Simulation summary

Formula; Symmetry; System; Method; Remark; Result
GeSi5N8; I-4; +2% biaxial strain in the (110) plane; LDA; -; me* 0.73 m₀
AgCuCoSn; F-43m; -; PET-OMat-S (machine-learned potential); without LO-TO splitting; highest-frequency Γ mode without LO–TO splitting 174 cm-1